* Zr4InTe8 [R-3m, no. 166], neutral nitrogen in an interstitial position (N(i)), 26 atoms/cell: BEEF-vdW density of states within about 0.4 eV of the Fermi level 0.358 states/eV per atom
* Mg6InSn [P4/mmm, no. 123], thallium substitutional on indium (TlIn), 1 of 8 replaced: HSE03 (remark: doubtful) density of states within about 0.4 eV of the Fermi level 0.401 states/eV per atom
* Sr3Zn11 [Immm, no. 71], tantalum substitutional on strontium (TaSr) (17-fold site), Ta doping level: 11.1%: HISS density of states within about 0.4 eV of the Fermi level 0.323 states/eV per atom
* Ti3Ru3IrPt2Sn3 [Imm2, no. 44]: LDA density of states within about 0.4 eV of the Fermi level 0.430 states/eV per atom
* La4GaSn3 [Pmm2, no. 25], zinc substitutional on tin (ZnSn) (site 2 of 3), 1 of 12 replaced: WC density of states within about 0.4 eV of the Fermi level 0.936 states/eV per atom
* CaPdAl6 [P4/mmm, no. 123], copper substitutional on palladium (CuPd), 1 of 4 replaced: optB88-vdW density of states within about 0.4 eV of the Fermi level 0.277 states/eV per atom
* IrCo8Ni3 [P3m1], Mn substituting for Ni (site 3 of 3), 16.7% Mn: r2SCAN density of states within about 0.4 eV of the Fermi level 0.810 states/eV per atom, spin polarisation near the Fermi level -58.23 %, net spin moment of the cell 37.49 μB, largest spin moment on one atom 3.536 μB
* W2Rh9Zn [P4/mmm, no. 123]: optB86b-vdW density of states within about 0.4 eV of the Fermi level 0.784 states/eV per atom
* Ti3Nb2Cr2 [C2/m, no. 12]: r2SCAN density of states within about 0.4 eV of the Fermi level 1.244 states/eV per atom
* Sc3Zn4Sn2 [P-62m, no. 189]: PBEsol+SOC density of states within about 0.4 eV of the Fermi level 0.470 states/eV per atom
* ScZr2As [Cmcm, no. 63], antimony substitutional on arsenic (SbAs), 1 of 6 replaced: r2SCAN+SOC density of states within about 0.4 eV of the Fermi level 0.814 states/eV per atom
* WB [C2/c, no. 15], cadmium substitutional on tungsten (CdW), 1 of 14 replaced: r2SCAN+rVV10+SOC density of states within about 0.4 eV of the Fermi level 0.351 states/eV per atom
* B2 IrAl, scandium substitutional on iridium (ScIr), 1 of 16 replaced: r2SCAN+D3(BJ) density of states within about 0.4 eV of the Fermi level 0.383 states/eV per atom
* Mn2AlB2 MAB phase [Cmmm, no. 65], tungsten substitutional on manganese (WMn), 1 of 10 replaced: PBEsol density of states within about 0.4 eV of the Fermi level 0.599 states/eV per atom, spin polarisation near the Fermi level 17.62 %, net spin moment of the cell 3.262 μB, largest spin moment on one atom 0.541 μB
* In3Sn5 [Pmmm, no. 47], neutral tin antisite on the indium site (SnIn) (next to 2 In and 10 Sn), 32 atoms/cell: r2SCAN density of states within about 0.4 eV of the Fermi level 0.487 states/eV per atom
* VPd2 [C2/m, no. 12]: r2SCAN density of states within about 0.4 eV of the Fermi level 0.805 states/eV per atom